| Crystal | System | Functional | Remark | Result |
|---|---|---|---|---|
| low-density a-InGaZnO₄ model with ρ = 5.24 g·cm⁻³ | H atom (neighbours Zn at 1.54 Å (which has 3 O); nearest O at 2.44 and 2.61 Å) at an O vacancy holding one H (charge -1; as H on metal; the missing O was bonded to 2 In and 2 Zn; nearest metals In at 1.7 Å, Zn at 1.8 Å, In at 2.1 Å, Zn at 2.3 Å and Ga at 3.4 Å) | HSE06 on r2SCAN geometries | such values missed their lab check, which had only other elements; a learned potential made the glass; it may ionize in a larger cell; metals trap two of the electrons, and in HSE06 such forms are almost never as stable as charge +1 | C_Q(²H) 0.073 MHz; quadrupolar asymmetry parameter η_Q 0.04 |
| amorphous SiO2 with 4.1 OH per nm² | reaction O-H* + GaCl3 → O-GaCl2* + HCl, 1.45 nm² cell | optB88-vdW//r2SCAN+rVV10 | r2SCAN+rVV10 missed its lab check on barriers; one patch of a glass that a learned potential made; the adsorbed and transition states count from slightly different forms of the surface; the reference surface relaxed to a lower form; the slab has a lower form | transition-state energy relative to the adsorbed state 0.80 eV |
| a free-standing (100) film of 6 cation layers cut from antipolar orthorhombic (Pbca) HfO2 | indexed on a 10.0 × 5.2 × 5.0 Å cell, at -3% biaxial strain, bare | r2SCAN+rVV10 | not checked against measurements; it may have no barrier to the lower form; only metastable | mean surface M–(μ_2-O) bond distance 2.01 Å; average Bader charge on surface O atoms bonded to 2 cations -1.27 e; mean surface M–(μ_3-O) bond distance 2.06 Å; average Bader charge on surface O atoms bonded to 3 cations -1.30 e; mean surface M–(μ_4-O) bond distance 2.18 Å; average Bader charge on surface O atoms bonded to 4 cations -1.33 e |
| clean (0001) facet of Ru | reaction [C4H10O3P]H* + MoCl5 → [C4H10O3P]MoCl4* + HCl at a full inhibitor layer of butylphosphonic acid (bound by BuPO3H2 → PC4H10O3* + ½ H2; 5.7 per nm²), supercell area of 1.57 nm² | r2SCAN+rVV10 | not checked against measurements; from a constrained structure, not a true saddle; the reference layer relaxed to a lower form | energy of the transition state with respect to the separated reactants 2.40 eV |